DFT results

Cd3Zn3SeTe5 (P3m1, No. 156), under 1.5 GPa / DFT (PBEsol) (remark: without LO-TO splitting) / highest phonon wavenumber at q = 0 (without LO–TO splitting): 224 cm^-1
Ti3CuZn2 (P4mm, No. 99) / DFT (PBEsol) (remark: without LO-TO splitting) / highest phonon wavenumber at q = 0 (without LO–TO splitting): 272 cm^-1
Mg2Si2GeO8 (C2, No. 5) / r2SCAN+D3(BJ)-ATM (remark: without LO-TO splitting) / highest phonon wavenumber at q = 0 (without LO–TO splitting): 799 cm^-1
CaMgLa2 (Fm-3m, No. 225) / MACE-MPA-0 (machine-learned potential) (remark: without LO-TO splitting) / highest phonon wavenumber at q = 0 (without LO–TO splitting): 175 cm^-1